DFT results

We ran ωB97M-V/SMD//B3LYP-D4 with no outer waters on V(C2H5O7P2)(OH)(H2O)3⁻ (aq) (octahedral, triplet, ligand bound by 2 phosphoryl O, protonated at alcohol O and phosphoryl O; ligand, in any protonation state: 1-hydroxyethane-1,1-diphosphonate) and found that its lowest Wiberg bond order from V to the ligand's phosphoryl O is 0.34, its greatest V–phosphoryl O bond order (Wiberg) to the ligand is 0.55, its V-OH bond order (Wiberg) is 0.79, its lowest Wiberg index between vanadium and an aqua ligand is 0.26 and its largest V–water Wiberg bond order is 0.31.